Calculated properties

r2SCAN predicts that O9 Sr3 Ti2 Zr1 (Cmmm) (at 6 GPa) has a me* of 0.64 mₑ.
r²SCAN+D3(BJ) gives β-V2O5 (uniaxial [010] strain of +2%) (remark: doubtful: the result may have an error that comes from the set-up or the analysis) a me* of 1.15 mₑ.
rVV10 predicts that H1 I1 S1 Ti1 (R3m) has a me* of 1.33 mₑ.
LDA gives C6 Co1 Cu3 N6 (P-31m) (in the CoAg3C6N6 lattice) a me* of 2.31 mₑ.
r²SCAN+D3(BJ) gives CO2 (Pa-3) (at 1 GPa) a me* of 0.71 mₑ.
SCAN gives Al2 B1 Cu4 In1 S8 (C2) (ε_biax = -1% in the (001) plane) a me* of 0.29 mₑ.
MS0 predicts that Ag1 Al1 Mg1 Se3 (Cm) (uniaxial [010] strain of -2%) has a me* of 0.19 mₑ.
rVV10 predicts that C16H12N2O8PtS4 (P-1) (at 8 GPa) has a me* of 1.10 mₑ.
EV93 gives Cs2 Hg2 Te3 (C2/m) a me* of 0.47 mₑ.
HSE06 gives As2 B3 Ga1 N1 P1 (Cm) a me* of 0.40 mₑ.
PBEsol gives Cd1 Pb1 Se1 Te1 (P3m1) a me* of 0.33 mₑ.
HSE06+D3 gives O2 Se1 (P212121) (at 3 GPa) a me* of 0.76 mₑ.
r²SCAN+rVV10 gives Br4 Nb1 O1 Tl1 (C2) (ε_biax = +1.6% in the (010) plane) (remark: doubtful: the k-points may have missed a band edge, or a crossing of bands) a me* of 0.92 mₑ.
MGGAC gives NaYSSe (R3m) a me* of 0.56 mₑ.
r²SCAN+D4 gives C2As2F12N2Te4 (P21/c) (at 3 GPa) a me* of 1.29 mₑ.
PBEsol gives Cs1 F6 Ga1 Hg1 (P312) (+4.5% shear, axes [11-20] and [1-100]) a me* of 0.73 mₑ.
WC gives AgBC4N4 (P-43m) (at 6 GPa) (remark: doubtful) a me* of 3.16 mₑ.
vdW-DF-cx predicts that O4 S3 Y4 (Amm2) (at 1.5 GPa) has a me* of 0.37 mₑ.
PBEsol gives SrPb3Zr2S4Te4 (Amm2) (on the lattice of Ba3SrZr2S4Te4) (remark: doubtful: the gap is so narrow that the bands may be inverted) a me* of 0.25 mₑ.
TASK predicts that ordered Rb1.5KLi0.5Sb (R-3m) has a me* of 0.28 mₑ.
mBEEF predicts that Br6 Fe1 K2 Na1 (Fm-3m) (remark: not the ground state; doubtful) has a me* of 3.56 mₑ.
r2SCAN predicts that Ca1 O3 Se1 (P21/c) (ε_biax = -0.75% in the (010) plane) has a me* of 1.35 mₑ.
PBEsol gives ordered CsMg0.5Cd0.5Sb0.75As0.25 (Fmm2) (at 1 GPa) (remark: doubtful: the gap is so narrow that the bands may be inverted) a me* of 0.19 mₑ.
PBEsol predicts that Ba1 Br1 S1 (Immm) has a me* of 0.86 mₑ.